Computed values

We ran DD-r²SCAN on a defect pair of the oxygen vacancy and substitutional carbon on the oxygen site in theta-Al2O3 (most stable configuration on the diffusion path) (remark: a rival form or path lies close; not checked against measurements) and found that its lowest principal value of the elastic dipole (positive if it expands the crystal) (charge -2, Fermi level at the valence band top) is 7.2 eV, its middle principal value of the elastic dipole (positive if it expands the crystal) (charge -2, Fermi level at the valence band top) is 9.8 eV and its highest principal value of the elastic dipole (positive if it expands the crystal) (charge -2, Fermi level at the valence band top) is 16.3 eV.

We ran r2SCAN on a defect pair of the nitrogen vacancy and substitutional sulfur on the nitrogen site in wurtzite AlN (ground-state structure at each charge state q) (remark: not checked against measurements) and found that its lowest principal value of the elastic dipole (positive if it expands the crystal) (charge +1, Fermi level at the valence band top) is 8.9 eV, its middle principal value of the elastic dipole (positive if it expands the crystal) (charge +1, Fermi level at the valence band top) is 14.4 eV and its highest principal value of the elastic dipole (positive if it expands the crystal) (charge +1, Fermi level at the valence band top) is 23.3 eV.

We ran HSE06 on a defect pair of substitutional sodium on the calcium site and substitutional sodium on the calcium site in alpha-CaF2 (ground-state structure at each charge state q) (remark: the spin is unsure; the supercell may bias an open shell's anisotropy; not checked against measurements) and found that its lowest principal value of the elastic dipole (positive if it expands the crystal) (charge +1, Fermi level at the valence band top) is -3.2 eV, its middle principal value of the elastic dipole (positive if it expands the crystal) (charge +1, Fermi level at the valence band top) is 7.3 eV and its highest principal value of the elastic dipole (positive if it expands the crystal) (charge +1, Fermi level at the valence band top) is 9.4 eV.

We ran HSEsol on a defect pair of substitutional indium on the hafnium site and substitutional fluorine on the oxygen site in monoclinic HfO2 (space group No. 14) (ground-state structure at each charge state q) (remark: not checked against measurements) and found that its lowest principal value of the elastic dipole (positive if it expands the crystal) (charge -2, Fermi level at the valence band top) is 4.9 eV, its middle principal value of the elastic dipole (positive if it expands the crystal) (charge -2, Fermi level at the valence band top) is 10.4 eV and its highest principal value of the elastic dipole (positive if it expands the crystal) (charge -2, Fermi level at the valence band top) is 16.4 eV.

We ran HSE06 on a defect pair of substitutional tin on the gallium site and substitutional oxygen on the nitrogen site in wurtzite GaN (ground-state structure at each charge state q) (remark: not checked against measurements) and found that its lowest principal value of the elastic dipole (positive if it expands the crystal) (charge 0) is 9.4 eV, its middle principal value of the elastic dipole (positive if it expands the crystal) (charge 0) is 9.7 eV and its highest principal value of the elastic dipole (positive if it expands the crystal) (charge 0) is 17.6 eV.

We ran HSE06 on a defect pair of substitutional vanadium on the silicon site and a carbon antisite on the silicon site in 4H-SiC (ground-state structure at each charge state q) (remark: not checked against measurements) and found that its lowest principal value of the elastic dipole (positive if it expands the crystal) (charge +1, Fermi level at the valence band top) is -14.4 eV, its middle principal value of the elastic dipole (positive if it expands the crystal) (charge +1, Fermi level at the valence band top) is -11.1 eV and its highest principal value of the elastic dipole (positive if it expands the crystal) (charge +1, Fermi level at the valence band top) is -10.5 eV.

We ran r2SCAN on a defect pair of substitutional zirconium on the gallium site and substitutional nitrogen on the oxygen site in β-Ga2O3 (ground-state structure at each charge state q) (remark: the pair may not be bound; not checked against measurements) and found that its lowest principal value of the elastic dipole (positive if it expands the crystal) (charge +2, Fermi level at the valence band top) is -0.8 eV, its middle principal value of the elastic dipole (positive if it expands the crystal) (charge +2, Fermi level at the valence band top) is 16.6 eV and its highest principal value of the elastic dipole (positive if it expands the crystal) (charge +2, Fermi level at the valence band top) is 17.0 eV.

When a defect pair of substitutional carbon on the silicon site and substitutional carbon on the oxygen site in low quartz (SiO2) (ground-state structure at each charge state q) is calculated with r2SCAN (remark: depends on the cell's size; not checked against measurements), the lowest principal value of the elastic dipole (positive if it expands the crystal) (charge 0) is -11.3 eV, the middle principal value of the elastic dipole (positive if it expands the crystal) (charge 0) is 1.0 eV and the highest principal value of the elastic dipole (positive if it expands the crystal) (charge 0) is 9.5 eV.

When Sn on In's site next to a vacancy of In in zinc-blende InP (space group F-43m) (in its lowest form at each charge) is calculated with DD-r²SCAN, the lowest principal value of the elastic dipole (positive if it expands the crystal) (charge -1, Fermi level at the valence band top) is -9.6 eV, the middle principal value of the elastic dipole (positive if it expands the crystal) (charge -1, Fermi level at the valence band top) is -6.2 eV and the highest principal value of the elastic dipole (positive if it expands the crystal) (charge -1, Fermi level at the valence band top) is -5.6 eV.

We ran DD-r²SCAN on Te on As's site next to a vacancy of As in zinc-blende AlAs (space group F-43m) (in its lowest form at each charge) (remark: the pair may not be bound; not checked against measurements) and found that its lowest principal value of the elastic dipole (positive if it expands the crystal) (charge +2, Fermi level at the valence band top) is -3.6 eV, its middle principal value of the elastic dipole (positive if it expands the crystal) (charge +2, Fermi level at the valence band top) is 4.0 eV and its highest principal value of the elastic dipole (positive if it expands the crystal) (charge +2, Fermi level at the valence band top) is 4.9 eV.

When a defect pair of substitutional silicon on the boron site and substitutional silicon on the boron site in c-BAs (ground-state structure at each charge state q) is calculated with DD-r²SCAN (remark: not checked against measurements), the lowest principal value of the elastic dipole (positive if it expands the crystal) (charge 0) is 14.8 eV, the middle principal value of the elastic dipole (positive if it expands the crystal) (charge 0) is 26.6 eV and the highest principal value of the elastic dipole (positive if it expands the crystal) (charge 0) is 28.9 eV.

We ran HSE06 on a potassium interstitial defect in zircon-type ZrSiO4 (most stable configuration on the diffusion path) (remark: not checked against measurements) and found that its lowest principal value of the elastic dipole (positive if it expands the crystal) (charge +1, Fermi level at the valence band top) is 8.2 eV, its middle principal value of the elastic dipole (positive if it expands the crystal) (charge +1, Fermi level at the valence band top) is 25.5 eV and its highest principal value of the elastic dipole (positive if it expands the crystal) (charge +1, Fermi level at the valence band top) is 26.8 eV.

We ran r2SCAN on a defect pair of substitutional silicon on the gallium site and substitutional silicon on the gallium site in zinc-blende GaP (ground-state structure at each charge state q) (remark: not checked against measurements) and found that its lowest principal value of the elastic dipole (positive if it expands the crystal) (charge 0) is -5.8 eV, its middle principal value of the elastic dipole (positive if it expands the crystal) (charge 0) is -4.2 eV and its highest principal value of the elastic dipole (positive if it expands the crystal) (charge 0) is 1.7 eV.

When substitutional tellurium on the oxygen site in bixbyite In2O3 (ground-state structure at each charge state q) is calculated with r2SCAN (remark: not checked against measurements), the lowest principal value of the elastic dipole (positive if it expands the crystal) (charge +2, Fermi level at the valence band top) is 19.8 eV, the middle principal value of the elastic dipole (positive if it expands the crystal) (charge +2, Fermi level at the valence band top) is 23.9 eV and the highest principal value of the elastic dipole (positive if it expands the crystal) (charge +2, Fermi level at the valence band top) is 32.6 eV.

We ran DD-r²SCAN on a defect pair of substitutional lanthanum on the hafnium site and substitutional boron on the silicon site in zircon-type HfSiO4 (ground-state structure at each charge state q) (remark: the pair may not be bound; not checked against measurements) and found that its lowest principal value of the elastic dipole (positive if it expands the crystal) (charge -2, Fermi level at the valence band top) is 16.1 eV, its middle principal value of the elastic dipole (positive if it expands the crystal) (charge -2, Fermi level at the valence band top) is 19.0 eV and its highest principal value of the elastic dipole (positive if it expands the crystal) (charge -2, Fermi level at the valence band top) is 19.4 eV.

When a defect pair of the vacancy and a substitutional zirconium impurity in bcc Ta (most stable configuration on the diffusion path) is calculated with RPBE (remark: the same calculation in PBEsol missed its lab check), the lowest principal value of the elastic dipole (positive if it expands the crystal) is -8.4 eV, the middle principal value of the elastic dipole (positive if it expands the crystal) is -3.3 eV and the highest principal value of the elastic dipole (positive if it expands the crystal) is -3.3 eV.

When S on As's site next to a vacancy of Ga in zinc-blende GaAs (space group F-43m) (in its lowest form at each charge) is calculated with r2SCAN, the lowest principal value of the elastic dipole (positive if it expands the crystal) (charge -1, Fermi level at the valence band top) is -12.3 eV, the middle principal value of the elastic dipole (positive if it expands the crystal) (charge -1, Fermi level at the valence band top) is -6.6 eV and the highest principal value of the elastic dipole (positive if it expands the crystal) (charge -1, Fermi level at the valence band top) is -3.6 eV.

When N on O's site next to a vacancy of O in rhombohedral LaAlO3 (space group R-3c) (in its lowest form at each charge) is calculated with HSE06 (remark: rough, as the host's stress is far from linear; not checked against measurements), the lowest principal value of the elastic dipole (positive if it expands the crystal) (charge -1, Fermi level at the valence band top) is -4.0 eV, the middle principal value of the elastic dipole (positive if it expands the crystal) (charge -1, Fermi level at the valence band top) is 3.9 eV and the highest principal value of the elastic dipole (positive if it expands the crystal) (charge -1, Fermi level at the valence band top) is 5.6 eV.

We ran DD-r²SCAN on a defect pair of substitutional hafnium on the yttrium site and substitutional calcium on the yttrium site in cubic Y2O3 (ground-state structure at each charge state q) (remark: the supercell may bias an open shell's anisotropy; not checked against measurements) and found that its lowest principal value of the elastic dipole (positive if it expands the crystal) (charge +1, Fermi level at the valence band top) is -7.2 eV, its middle principal value of the elastic dipole (positive if it expands the crystal) (charge +1, Fermi level at the valence band top) is -4.1 eV and its highest principal value of the elastic dipole (positive if it expands the crystal) (charge +1, Fermi level at the valence band top) is -2.5 eV.

When a defect pair of a cobalt interstitial defect and a substitutional carbon impurity in Si-I (ground-state structure at each charge state q) is calculated with HSE06 (remark: the pair may not be bound), the lowest principal value of the elastic dipole (positive if it expands the crystal) (charge +1, Fermi level at the valence band top) is -12.2 eV, the middle principal value of the elastic dipole (positive if it expands the crystal) (charge +1, Fermi level at the valence band top) is -12.0 eV and the highest principal value of the elastic dipole (positive if it expands the crystal) (charge +1, Fermi level at the valence band top) is -11.4 eV.

When a defect pair of a hydrogen interstitial defect and substitutional gallium on the hafnium site in HfZrO4 (space group No. 7) (atomically ordered alloy, global-minimum geometry for each charge state q) is calculated with HSE06 (remark: not checked against measurements), the lowest principal value of the elastic dipole (positive if it expands the crystal) (charge 0) is -5.2 eV, the middle principal value of the elastic dipole (positive if it expands the crystal) (charge 0) is -0.1 eV and the highest principal value of the elastic dipole (positive if it expands the crystal) (charge 0) is 9.0 eV.

We ran r2SCAN on a defect pair of the magnesium vacancy and substitutional scandium on the magnesium site in MgO (space group No. 225) (ground-state structure at each charge state q) (remark: the supercell may bias an open shell's anisotropy; not checked against measurements) and found that its lowest principal value of the elastic dipole (positive if it expands the crystal) (charge +1, Fermi level at the valence band top) is 3.4 eV, its middle principal value of the elastic dipole (positive if it expands the crystal) (charge +1, Fermi level at the valence band top) is 4.7 eV and its highest principal value of the elastic dipole (positive if it expands the crystal) (charge +1, Fermi level at the valence band top) is 5.5 eV.

We ran r2SCAN on substitutional rhenium on the tin site in rutile SnO2 (ground-state structure at each charge state q) (remark: the supercell may bias an open shell's anisotropy; not checked against measurements) and found that its lowest principal value of the elastic dipole (positive if it expands the crystal) (charge 0) is -2.6 eV, its middle principal value of the elastic dipole (positive if it expands the crystal) (charge 0) is -2.4 eV and its highest principal value of the elastic dipole (positive if it expands the crystal) (charge 0) is -1.7 eV.

We ran r2SCAN on substitutional sulfur on the oxygen site in hexagonal GeO2 (ground-state structure at each charge state q) (remark: not checked against measurements) and found that its lowest principal value of the elastic dipole (positive if it expands the crystal) (charge 0) is 2.3 eV, its middle principal value of the elastic dipole (positive if it expands the crystal) (charge 0) is 3.9 eV and its highest principal value of the elastic dipole (positive if it expands the crystal) (charge 0) is 7.9 eV.

We ran HSE06 on a defect pair of substitutional yttrium on the zirconium site and substitutional germanium on the zirconium site in m-ZrO2 (ground-state structure at each charge state q) (remark: the pair may not be bound; not checked against measurements) and found that its lowest principal value of the elastic dipole (positive if it expands the crystal) (charge -3, Fermi level at the valence band top) is 12.0 eV, its middle principal value of the elastic dipole (positive if it expands the crystal) (charge -3, Fermi level at the valence band top) is 18.6 eV and its highest principal value of the elastic dipole (positive if it expands the crystal) (charge -3, Fermi level at the valence band top) is 29.5 eV.